First-principles data

r2SCAN+rVV10 run on BaSr₃S₄ [No. 65] finished: mean phonon frequency (Ba) = 99 cm-1, mean phonon frequency (Sr) = 118 cm-1, mean phonon frequency (S) = 196 cm-1
r²SCAN run on Cu2PO4 [P-1] finished: mean phonon frequency = 426 cm-1, Debye temperature of the mean phonon frequency = 818 K, widest phonon gap = 258 cm-1, zero point energy = 79.3 meV/atom, isochoric specific heat at 298 K = 0.552 J/(g K)
r2SCAN+rVV10 run on CrGeSe₃ [No. 148] finished: mean phonon frequency (Cr) = 217 cm-1, mean phonon frequency (Ge) = 209 cm-1, mean phonon frequency (Se) = 152 cm-1
r²SCAN run on SrAuO₂ [No. 12] finished: mean phonon frequency (Sr) = 128 cm-1, mean phonon frequency (Au) = 119 cm-1, mean phonon frequency (O) = 400 cm-1
r2SCAN+U run on FeP₂O₇ [No. 11] finished: mean phonon frequency (Fe) = 200 cm-1, mean phonon frequency (P) = 558 cm-1, mean phonon frequency (O) = 480 cm-1
r2SCAN+U run on LiNbO3-type MnSnO₃ finished: mean phonon frequency (Mn) = 195 cm-1, mean phonon frequency (Sn) = 210 cm-1, mean phonon frequency (O) = 428 cm-1
r²SCAN run on Ba₂SrIn₂O₆ [No. 139] finished: mean phonon frequency (Ba) = 97 cm-1, mean phonon frequency (Sr) = 140 cm-1, mean phonon frequency (In) = 182 cm-1, mean phonon frequency (O) = 331 cm-1
r2SCAN+U run on Ni₂TiO₄ [No. 227] finished: mean phonon frequency (Ni) = 228 cm-1, mean phonon frequency (Ti) = 363 cm-1, mean phonon frequency (O) = 440 cm-1
r2SCAN+U run on Cu₂InCrO₄ [No. 164] finished: mean phonon frequency (Cu) = 161 cm-1, mean phonon frequency (In) = 187 cm-1, mean phonon frequency (Cr) = 290 cm-1, mean phonon frequency (O) = 481 cm-1
r²SCAN run on SnV₄S₈ [No. 216] finished: mean phonon frequency = 240 cm-1, Debye temperature of the mean phonon frequency = 460 K, widest phonon gap = 13 cm-1, zero point energy = 44.6 meV/atom, isochoric specific heat at 298 K = 0.495 J/(g K)
r2SCAN+rVV10 run on RhF₄ [No. 14] finished: mean phonon frequency = 323 cm-1, Debye temperature of the mean phonon frequency = 620 K, widest phonon gap = 33 cm-1, zero point energy = 60.2 meV/atom, isochoric specific heat at 298 K = 0.554 J/(g K)
r²SCAN run on Pt2Si [I4/mmm] finished: mean phonon frequency (Pt) = 124 cm-1, mean phonon frequency (Si) = 323 cm-1
r²SCAN run on orthorhombic Cs₂SO₄ finished: mean phonon frequency (Cs) = 63 cm-1, mean phonon frequency (S) = 665 cm-1, mean phonon frequency (O) = 467 cm-1
r²SCAN run on Ca₃V₂O₃S₄ [No. 173] finished: mean phonon frequency (Ca) = 162 cm-1, mean phonon frequency (V) = 300 cm-1, mean phonon frequency (O) = 422 cm-1, mean phonon frequency (S) = 225 cm-1
r²SCAN run on Ga₄SnS₇ [No. 7] finished: mean phonon frequency (Ga) = 182 cm-1, mean phonon frequency (Sn) = 84 cm-1, mean phonon frequency (S) = 256 cm-1
r²SCAN run on Tl₃BO₃ [No. 176] finished: mean phonon frequency (Tl) = 60 cm-1, mean phonon frequency (B) = 852 cm-1, mean phonon frequency (O) = 407 cm-1